{"compound": "pristine molybdenum (110) substrate", "system": "surface Mo atom (bonded to H and 10 Mo, and to C and Pt of the adsorbate; 0.1 Å above the adsorbate-free surface's top heavy atom; one of 2 alike) beside intact adsorbed Pt(MeCp)Me3, coverage 0.89 per nm²", "method": "r2SCAN ΔSCF on r2SCAN+rVV10 geometries", "remark": "its lab check passed, but had no case like this; partly dissociated, with a bond stretched by over 18%", "Mo 3d5/2 binding energy (referenced to the Fermi level, calibrated to one measured line) [eV]": 227.88, "Mo 3d5/2 CLS relative to the substrate component [eV]": -0.02, "Mo 3d5/2 initial-state shift vs. the substrate line [eV]": 0.10, "core-hole screening contribution to the Mo 3d5/2 BE shift relative to the substrate signal [eV]": -0.12}